formula & space group & case & method & remark & result \\
\hline
tetragonal Nb$_{3}$Cu$_{2}$ & I4/mmm & - & r2SCAN+rVV10 & - & transport spin polarisation P$_{t}$ (negative for minority spin) 0.00 %; RMS Fermi velocity v$_{F}$,rms 4.99 10⁵ m/s; smallest unscreened plasma frequency for any polarisation direction 4.36 eV; ρλ figure of merit 10.4 10⁻¹⁶ Ω m²; resistivity × electron MFP, best axis 9.0 10⁻¹⁶ Ω m²; product of bulk resistivity and mean free path along the least favourable axis 15.2 10⁻¹⁶ Ω m² \\
monoclinic GePN$_{3}$ & Cc & temperature: 300 & Boltzmann equation in r2SCAN & - & average lattice thermal conductivity at 300 K from the Boltzmann transport equation with r2SCAN 51.05 W/m-K; lattice thermal conductivity along the least conductive direction at 300 K (BTE, r2SCAN) 43.95 W/m-K; highest-to-lowest directional ratio of lattice thermal conductivity κ$_{l}$ at 300 K obtained by solving the BTE with r2SCAN force constants 1.32; mean fractional phonon linewidth ⟨Γ/ω⟩ at T = 300 K from r²SCAN 0.5 %; wave-like tunneling fraction of the lattice thermal conductivity at 300 K calculated with r2SCAN 0.17 % \\
hexagonal Ni$_{3}$Zn$_{4}$ & P6$_{3}$/m & - & r2SCAN & - & average volume per atom 11.9 Å³ per atom \\
tetragonal Ba$_{3}$Sc$_{2}$F$_{12}$ & P4/mbm & - & HSE06, on the structure from r2SCAN, of the electrons alone, at long wavelengths & - & Δn (HSE06) 0.002; n (HSE06) 1.540 \\
hexagonal scandium oxysulfide (Sc$_{2}$O$_{2}$S) & P6$_{3}$/mmc & - & strained cells' levels (r2SCAN, without spin-orbit coupling) & - & CBM deformation potential E$_{def}$ 0.9 eV \\
trigonal Gd$_{2}$SnI$_{2}$ & P$\bar{3}$m1 & - & HSE06 & - & calculated minimum direct band gap 0.71 eV \\
Mn3Nb6O11 & P-3m1 & - & r2SCAN & - & average volume per atom 12.2 Å³ per atom \\
orthorhombic Lu$_{4}$MgGe$_{4}$(120) surface & Pnma & - & r2SCAN & - & surface energy σ 1.23 J/m² \\
orthorhombic La$_{4}$GeTe$_{3}$ & Cmmm & - & r2SCAN & - & average volume per atom 33.7 Å³ per atom \\
monoclinic Mg$_{2}$Hg$_{2}$TeSe$_{3}$ & C2 & - & HSEsol & - & ΔE$_{f}$ -0.79 eV/atom \\
ZnCr2O4 & Fd-3m & temperature: 300, grain: 50 & Boltzmann equation in r2SCAN+U & without scattering by spins & orientation-averaged phonon thermal conductivity at T = 300 K from r²SCAN+U Boltzmann transport calculations 46.10 W/m-K; lattice thermal conductivity along the least conductive direction at 300 K (BTE, r2SCAN+U) 46.10 W/m-K; lattice thermal conductivity anisotropy κ$_{max}$/κ$_{min}$ at 300 K (r2SCAN+U, BTE) 1.00; mean phonon thermal conductivity κ$_{ph}$ at 300 K and 50 nm grain size calculated using r2SCAN with a Hubbard U correction 13.0 W/m-K \\
monoclinic K$_{2}$CdSnO$_{4}$ & C2 & - & r2SCAN & - & maximum thickness-extensional electromechanical coupling k_t² 20.1 %; maximum longitudinal piezoelectric coefficient d$_{33}$ 65.5 pC/N; maximum longitudinal piezoelectric constant e$_{33}$ 1.06 C m⁻²; highest e$_{31}$,f of a substrate-clamped film 1.89 C m⁻²; highest longitudinal piezoelectric g constant 399.5 mV m/N; maximum piezoelectric energy-harvesting FOM (e$_{31}$,f)²/(ε_0ε_r) 28.9 GPa \\
rhombohedral GaAl$_{7}$O$_{12}$ & R$\bar{3}$ & - & Boltzmann equation in r2SCAN & - & highest-to-lowest directional ratio of lattice thermal conductivity κ$_{l}$ at 300 K obtained by solving the BTE with r2SCAN force constants 1.11; lattice thermal conductivity along the least conductive direction at 300 K (BTE, r2SCAN) 18.55 W/m-K; mean ratio of phonon line width to phonon frequency at 300 K (DFT-BTE, r2SCAN) 0.88 %; average lattice thermal conductivity at 300 K (r2SCAN) 19.2 W/m-K \\
iridarsenite (iridium diarsenide) & P2$_{1}$/c & (010) face & r2SCAN & - & surface energy σ 1.50 J/m² \\
rhombohedral HgZnTeS & R3m & - & HSE06+D3 & - & average volume per atom 26.1 Å³ per atom \\
orthorhombic TiTa$_{6}$W$_{5}$(123) surface & Immm & - & r2SCAN & - & work function 4.82 eV \\